Simulation summary

Ca1 Se3 Th1 (space group #148) by rev-vdW-DF2 => E$_{form}$ -1.80 eV atom⁻¹
Al1 Ge1 V6 (space group #200) by DFT (r2SCAN) => E$_{form}$ -0.28 eV atom⁻¹
In1 Li2 Sc1 (space group #194) by DFT (r2SCAN) => E$_{form}$ -0.27 eV atom⁻¹
B1 C3 Ca2 N3 (space group #160) by r2SCAN+rVV10 => E$_{form}$ -0.30 eV atom⁻¹
Cd1 O4 Tl1 V1 (space group #9) by DFT (PBEsol) => E$_{form}$ -1.71 eV atom⁻¹
F1 Mo1 O5 V1 (space group #6) by r2SCAN+rVV10 => E$_{form}$ -2.35 eV atom⁻¹
Fe1 Ge3 O8 (space group #47) by r2SCAN+U => E$_{form}$ -1.73 eV atom⁻¹
Co1 Fe3 Lu1 Y1 (space group #166) by DFT (r2SCAN) => E$_{form}$ -0.10 eV atom⁻¹